Si2N2O (space group Cmc21), P on Si's site next to P on Si's site, charge +1, spin 1/2, about C1 symmetry, nucleus: N with 1 P at 1.66 Å and 2 Si at 1.74 to 1.75 Å, 1.66 Å from the atom with the most spin | DD-PBE0 on HSE06 geometries (remark: this charge is never the stable one) | isotropic hyperfine parameter A_iso of ¹⁴N 31.4 MHz | ¹⁴N dipolar HFCC A_dip (A∥ = A_iso + 2A_dip) 6.02 MHz | ¹⁴N quadrupole coupling constant e²qQ/h -2.84 MHz | ∫(ρ↑ − ρ↓) dV over the atom's Voronoi cell 0.112 electrons
w-AlN, N_i–Ge_Al, charge +1, spin 1/2, about Cs symmetry, nucleus: N with 4 Al at 1.85 to 1.91 Å, 3.64 Å from the atom with the most spin, mean of 2 alike | hybrid DFT (HSE06) | isotropic hyperfine parameter A_iso of ¹⁴N 3.92 MHz | ¹⁴N dipolar HFCC A_dip (A∥ = A_iso + 2A_dip) 1.49 MHz | ¹⁴N quadrupole coupling constant e²qQ/h -0.66 MHz | asymmetry parameter η 0.31 | ∫(ρ↑ − ρ↓) dV over the atom's Voronoi cell 0.025 electrons | atomic s spin population ρs (PAW sphere) 0.002 electrons